[HSE] Ru1 Ta11 (space group Immm), (001) surface plane, t_film = 6.9 Å: WF = 4.92 eV
[HSE] Nb1 Ni1 Sn1 (space group F-43m), (110) surface plane, t_film = 10.5 Å: WF = 4.58 eV
[v2-sregTM] Ir1 Pd2 Sn4, (10-11)-oriented slab, thickness: approx. 11 Å, indexing: ordered cell, substitution: Pb for outermost Sn: WF = 3.98 eV
[r²SCAN] La1 Sc1 Se2, (11-20)-oriented slab, thickness: approx. 12 Å, indexing: ordered cell, substitution: Lu for outermost La: WF = 2.98 eV
[HSE] Cr1 N4 Ti3 (space group R-3m), (11-20) surface plane, t_film = 5.9 Å (remark: doubtful): WF = 3.42 eV
[LDA] LaYPdCu (space group F-43m), (110) surface, 10.0 Å film: WF = 3.09 eV
[r²SCAN+SOC] Y3Ge2 (space group P4/mbm), (101) surface, 5.5 Å film: WF = 3.18 eV
[r²SCAN] Au1 Ca3 Pt2 (space group Cmmm), (100) surface plane, t_film = 7.4 Å: WF = 3.02 eV
[GGA-PBEsol] Ru1 Zn3 (space group I4/mmm), (100) surface plane, t_film = 9.3 Å: WF = 4.57 eV
[HSE] ScHf2Si2 (space group P4/mbm), (100) surface, 7.0 Å film: WF = 3.61 eV
[r²SCAN+SOC] BaNbRhAs2 (space group I-4m2), (100) surface, 12.2 Å film: WF = 3.90 eV
[LDA] HgCd2 (space group I4/mmm), (001) surface, 17.3 Å film: WF = 4.15 eV